formula  system  functional  remark  result
reaction of HF with Al(OH)2(PH2)(H2O) in water to give PH3 and AlF(OH)2(H2O)  undissociated molecules at 1 mol/L in pure water, no explicit solvent  PBE0-D3(BJ)/SMD//B3LYP-D4  checked against only a few measurements; the continuum hydrates HF too weakly  Gibbs energy of reaction at 25 °C -136.2 kJ/mol
Ga-Zn-O in the amorphous phase (Ga:Zn at. ratio 5:1)  Ga atom (bonded to 4 O at 1.82 to 1.95 Å), defect-free, quenched sample 3  LAK on r2SCAN geometries  such values missed their lab check; a learned potential made the glass  quadrupole coupling C_Q of ⁷¹Ga 24.4 MHz
amorphous In-Ga-Zn oxide (In:Ga:Zn = 10:1:1)  Zn atom (bonded to 4 O at 1.90 to 2.03 Å), defect-free, quenched sample 7  LAK on r2SCAN geometries  such values missed their lab check; a learned potential made the glass  quadrupole coupling C_Q of ⁶⁷Zn 14.0 MHz
α-cristobalite SiO2(101) with 4.9 single silanols per nm²  N atom (in C10H31N5Ta; bonded to H, 2 C and Ta) of reacted Ta(NMe2)5 (turned into C10H31N5Ta (with H from the slab, on O)), coverage 0.61 per nm²  r2SCAN ΔSCF on r2SCAN+rVV10 geometries  not checked against measurements; other products may be lower  core-level N 1s binding-energy shift (relative to N bonded to 2 C and Ta in gaseous Ta(NMe2)5, a mean over 5 such atoms) 2.24 eV; initial-state part of the N 1s shift (relative to N bonded to 2 C and Ta in gaseous Ta(NMe2)5, a mean over 5 such atoms) 2.17 eV; final-state (screening) part of the N 1s shift (relative to N bonded to 2 C and Ta in gaseous Ta(NMe2)5, a mean over 5 such atoms) 0.07 eV
CN adsorbed on Mo(321) precovered with 9.0 C per nm²  1.11 nm² cell  rev-vdW-DF2  this method missed its lab check on clean surfaces; the surface itself rearranges; the search may have missed a lower arrangement of the layer; may include a further rebuilding of the surface  formation energy (against CH4(g), NH3(g) and H2(g)) 0.93 eV; change in adsorption energy from the clean surface (positive if weaker) 0.58 eV
reaction Zr(MeCp)2(CH3)* → Zr(MeCp)2* + CH3* on Si-terminated ZrSi2(021) (axes c < a < b)  -  harmonic transition-state theory on rev-vdW-DF2  this method missed its lab check on barriers; the barrier may be too low, as DFT didn't follow the whole path  log10 of the forward rate constant in s⁻¹ (200 °C) 8.1; log10 of the forward rate constant in s⁻¹ (300 °C) 9.0; log10 of the forward rate constant in s⁻¹ (400 °C) 9.7; log10 of the backward rate constant in s⁻¹ (300 °C, per site at unit coverages) -2.0
an O vacancy holding one H in amorphous In-Sb oxide (In:Sb = 5:1)  mean over sites  DD-PBE0  a learned potential made the glass; not checked against measurements  reaction energy per H of filling the vacancy from H2 gas (negative if favourable) (charge 0 when empty and +1 when filled, Fermi level at the conduction band minimum) -0.04 eV; reaction energy per H of filling the vacancy from H2 gas (negative if favourable) (charge +2 when empty and +1 when filled, Fermi level at the conduction band minimum) -0.01 eV
reactant complex of the gas-phase reaction Hf(CH3O)3Cp + SiH(OSiH3)3 → Hf(Si(OSiH3)3)(CH3O)3 + CpH  singlet; second reactant: a molecular model of a hydride; surface modeled: silica  PBE0-D3(BJ)//ωB97X-D3(BJ)  not checked against measurements  enthalpy at 298 K relative to the separated reactants -49.4 kJ/mol